DFT results

Within B2GP-PLYP-D3(BJ)//ωB97X-D3(BJ), the SF$_3$ + Cl channel of gas-phase SF$_3$Cl dissociation (remark: not checked against measurements) is found to have a bond strength (BDE, 0 K) of 2.24 eV. Within ωB97M-V//ωB97X-D3(BJ), gaseous PbH (name: lead monohydride) is found to have an energy change of the cation on relaxation from the neutral geometry of 0.00 eV and an E(anion, optimized) − E(anion, neutral geometry) of -0.01 eV. The Mn-F pair (Mn on Al's site and F off-centre on a vacant Al site) in Al (Fm-3m) (108-site supercell, 3.32 Å apart, on lattice sites 2.82 Å apart, sharing 1 host neighbour, F beside 3 Al) was studied in RPBE on rescaled r²SCAN geometries (remark: the same calculation in r2SCAN missed its lab check on indium's pairs in Cu and Ag; takes r2SCAN's k-mesh correction, which is too large for this functional; may include binding to the vacancy beside F; may not be converged with the k-mesh), where its binding energy (positive for attraction) equals -0.089 eV. the surface step WF* + H* → W* + HF* over Si-terminated WSi$_2$(112) (tetragonal phase) was studied in harmonic transition-state theory on RPBE//rev-vdW-DF2 (remark: a much lower path may exist), where its log10 of the forward reaction rate per site in s⁻¹ at unit coverages and 200 °C equals -21.8, its log10 of the forward reaction rate per site in s⁻¹ at unit coverages and 300 °C equals -15.7, its log10 of the forward reaction rate per site in s⁻¹ at unit coverages and 400 °C equals -11.4 and its log10(k$_{rev}$/s⁻¹) at 300 °C, per site at unit coverages equals 6.0. the gas-phase dissociative electron attachment e⁻ + SiMe3(StBu) → SiMe2(StBu) + CH3⁻ was studied in r²SCAN-D4//ωB97X-D3(BJ) (remark: not checked against measurements), where its thermochemical threshold at 0 K equals 3.60 eV. Within LAK on r²SCAN geometries, an O atom (bonded to 2 In and 1 Zn; 3.93 Å from the defect) at an O vacancy (charge 0; the missing O was bonded to 2 In and 2 Zn; nearest metals In at 2.0 Å, In at 2.2 Å, Zn at 2.6 Å, Zn at 3.1 Å and In at 3.7 Å) in amorphous InGaZnO_x (In/Ga/Zn molar ratio 2/1/2) (remark: such values missed their lab check; a learned potential made the glass; it may ionize in a larger cell; the sign means little, as η is near 1) is found to have a nuclear quadrupole coupling constant C_Q of ¹⁷O of -2.89 MHz. Within optB88-vdW//r²SCAN+rVV10, the reaction SiMe3(NMe2) → SiC5H15N(H)* (in which the surface's O-H bond parts, with what it took from the surface in brackets; SiMe3(NMe2) = (dimethylamino)trimethylsilane) on amorphous TiO$_2$ with 4.1×10¹⁴ OH/cm² (supercell area of 1.46 nm²) (remark: not checked against measurements; one patch of a glass that a learned potential made) is found to have a reaction energy before product desorption, relative to the separated reactants of -1.80 eV. Within r2SCAN, a H interstitial defect in Ni$_2$Si (dinickel silicide) (Pnma) (energetically preferred site, H with 5 Ni and 1 Si neighbors, referenced to H$_2$ gas) (remark: not checked against measurements) is found to have a solution energy without ZPE correction of 0.98 eV and a heat of solution with zero-point correction of 0.99 eV. Within harmonic transition-state theory on r²SCAN+rVV10//rev-vdW-DF2, the bond scission of adsorbed Al(CH$_3$)$_3$F that gives Al(CH$_3$)$_3$* and F* on molybdenum (111) (remark: the same calculation in rev-vdW-DF2 missed its lab check on barriers; the saddle is mainly another motion than the bond's breaking) is found to have a 200 °C forward rate constant, log10(k/s⁻¹) of 10.6, a 300 °C forward rate constant, log10(k/s⁻¹) of 10.9, a 400 °C forward rate constant, log10(k/s⁻¹) of 11.1 and a log10(k$_{rev}$/s⁻¹) at 300 °C, per site at unit coverages of 0.2. CH$_3$N* → CH$_2$N* + H* on Al/Ir-terminated IrAl(110) was studied in rev-vdW-DF2 (remark: not checked against measurements), where its reaction energy with each species adsorbed separately equals -0.26 eV. An In atom (bonded to 5 O; 2.83 Å from the defect) at an O vacancy holding one H (charge -1; as H on metal; the missing O was bonded to 2 Ga and 2 Zn; nearest metals Zn at 1.3 Å, Zn at 1.6 Å, Ga at 2.3 Å, In at 2.8 Å and Ga at 3.2 Å) in amorphous InGaZnO4 (cooled at 3 K/ps) was studied in LAK on r²SCAN geometries (remark: such values missed their lab check, which had only other elements; a learned potential made the glass; it may ionize in a larger cell; metals trap two of the electrons, and in HSE06 such forms are almost never as stable as charge +1; the sign means little, as η is near 1), where its C_Q(¹¹⁵In) equals -141 MHz. The reaction Si-F + HBr → Si-Br + HF of one molecule with one Si-F bond in fluorine-doped silicate glass (SiOF) with 7 at% F (Si$_{36}$F$_8$O$_{68}$ supercell) (scissile bond 1.58 Å, one site picked for low product energy, Si reaction center bound to 1 F and 3 O, departing F bound to 1 Si) was studied in r²SCAN+rVV10 (remark: the glass is a bond-switching model), where its zero-point shift in the energy of the molecular precursor state at the bond (free gas and empty glass as reference) equals 0.03 eV, its ZPE(TS) − ZPE(free gas) − ZPE(empty glass) equals -0.02 eV and its ZPVE correction to the reaction energy (free molecule and guest-free glass as reactants, by-product released to the gas phase) equals 0.04 eV. Within r²SCAN+rVV10, bis(ethylcyclopentadienyl)ruthenium adsorbed on a full inhibitor layer of trichloro(propyl)silane (bound by Si(nPr)Cl3 → SiC3H7Cl* + 2 Cl*; 1.3 per nm²), less one molecule per cell, on bare Ru(0001) (1.57 nm² cell) is found to have a minimum C(molecule)–Ru(surface) distance of 2.14 Å, a min. d(Ru···Ru) between adsorbate and surface of 2.45 Å, a vertical position of the precursor's Ru atom relative to the topmost non-hydrogen atom of the unperturbed layer, positive above of -1.3 Å and a net Bader charge on the adsorbed molecule of -0.33 e. Within PBE0-D3(BJ)//ωB97X-D3(BJ), the gas-phase dissociative electron attachment e⁻ + Zr(NEtMe)3 → Zr(NEtMe)2⁻ + NEtMe (remark: not checked against measurements) is found to have a thermochemical threshold at 0 K of 3.41 eV. The reaction Ru(tmm)(CO)3 → Ru(tmm)(CO)2* + CO (Ru(tmm)(CO)3 = tricarbonyl(trimethylenemethane)ruthenium) at a full inhibitor layer of acetic acid (bound by AcOH + OH* → C2H3O2* + H2O; 3.4 per nm²) on W native oxide, modeled as a-WO$_3$ with 4.1 OH/nm² (1.46 nm² slab cell, gas phase at 10 Pa) was studied in transition-state theory on rev-vdW-DF2//r²SCAN+rVV10 (remark: not checked against measurements; from a constrained structure, not a true saddle; one patch of a glass that a learned potential made; with estimated vibrations), where its log10 of the net turnover frequency in s⁻¹ at 150 °C, neglecting competing reactions equals -13.6, its log10 of the net turnover frequency in s⁻¹ at 250 °C, neglecting competing reactions equals -11.1 and its log10 of the net turnover frequency in s⁻¹ at 350 °C, neglecting competing reactions equals -9.4. Within r²SCAN+rVV10, a free-standing (110) film of 10 cation layers cut from rock salt (Fm-3m) MgO (2×2 cell, with 1 × (3 O replaced by 2 N) on each face per 50 Å² cell) (remark: not checked against measurements) is found to have a mean metal–ligand bond distance ⟨d⟩ in metal layer 1 numbered from the surface and averaged over the two faces of 1.990 Å, a mean metal–ligand bond distance ⟨d⟩ in metal layer 2 numbered from the surface and averaged over the two faces of 2.068 Å, a mean metal–ligand bond distance ⟨d⟩ in metal layer 3 numbered from the surface and averaged over the two faces of 2.110 Å, a mean metal–ligand bond distance ⟨d⟩ in metal layer 4 numbered from the surface and averaged over the two faces of 2.091 Å and a mean metal–ligand bond distance ⟨d⟩ in metal layer 5 numbered from the surface and averaged over the two faces of 2.094 Å. Within r²SCAN-D4//ωB97X-D3(BJ), the gas-phase dissociation Si(OMe)3(OAc) → Si(OMe)2(OAc) + OCH3 (remark: not checked against measurements) is found to have a bond strength (BDE, 0 K) of 4.66 eV. The complex formed by a H interstitial defect and a La monovacancy in A-type lanthana (ground-state configuration in each charge state) was studied in HSE06 (remark: the pair may not be bound; not checked against measurements), where its defect level E(-2/-4) − E$_v$, hydrostatic strain with ΔV/V₀ = -1.5% equals 4.196 eV, its defect level E(-2/-4) − E$_v$, hydrostatic strain with ΔV/V₀ = +1.5% equals 4.075 eV, its thermodynamic transition level ε(-2/-4) relative to the valence band maximum under -2% biaxial strain in the (001) plane equals 4.277 eV, its thermodynamic transition level ε(-2/-4) relative to the valence band maximum under +2% biaxial strain in the (001) plane equals 3.879 eV, its defect level E(-2/-4) − E$_v$ in the most stable orientation, uniaxially stressed along [100] to -1% strain equals 4.117 eV and its defect level E(-2/-4) − E$_v$ in the most stable orientation, uniaxially stressed along [100] to +1% strain equals 4.107 eV. Within LAK + Landauer transport, Σ3 (111)[1$\bar{1}$0] symmetric tilt grain boundary of CsCl-structured NiAl with substitutional P on Ni sites (1.76 solute atoms/nm²) (remark: the same calculation in r2SCAN missed its lab check on pure metals' clean boundaries; may not be converged) is found to have a solute contribution to the specific grain boundary resistance of 0.329 fΩ m², a RA of 1.05 fΩ m², a ⟨R⟩, average electron reflection probability of 53.0 % and a conductance per area from the Landauer formula of 0.5067 ×10¹⁵ S/m². Within LC-ωPBE, a threefold-coordinated N with a dangling bond (bonded to three Ga) near the Al$_2$SiO$_5$/GaN(0001) interface (1.1 Å into the GaN from interface 2, the N face, (000-1), of GaN against Al2SiO5, total charge 0, reaction: among the atoms of N• + H2, a step that breaks N-H and forms N-H) (remark: one path at one site in one model; the dangling bond's spin starts on another atom; not checked against measurements) is found to have a reaction energy ΔE$_r$ (E$_{FS}$ − E$_{IS}$) of 0.00 eV. Within optB88-vdW//rev-vdW-DF2, the (130) facet of ZrSi$_2$ (zirconium disilicide) (Cmcm) (outer planes as cut: Si/Zr/Si/Si at depths of 0.0/0.2/0.3/1.2 Å, axes: 3.7 × 14.8 × 3.7 Å) (remark: not checked against measurements) is found to have a surface energy per unit area of 1.62 J m-2. gaseous InMeF2 (name: difluoro(methyl)indium) was studied in PBE0-D3(BJ)//ωB97X-D3(BJ) (remark: not checked against measurements), where its VIE equals 11.42 eV, its IE_ad equals 10.42 eV, its vertical EA equals 0.36 eV, its EA_adiab equals 1.40 eV and its VDE (anion) equals 2.37 eV. Within r2SCAN, vacancy-mediated Ir self-diffusion in Ir (iridium) (Fm$\bar{3}$m) (host-atom diffusion) is found to have a Q with thermal equilibrium vacancies of 4.31 eV. Within r2SCAN, Ce-alloyed polar Pca2₁ HfO$_2$ with Ce on 12.5% of cation sites ((111) growth plane, 0% biaxial strain, disorder represented by a single quasi-random Hf$_{28}$Ce$_4$O$_{64}$ supercell) (remark: not checked against measurements) is found to have an a-axis lattice constant of 5.285 Å, a b-axis length of 5.089 Å and a lattice parameter c of 5.126 Å.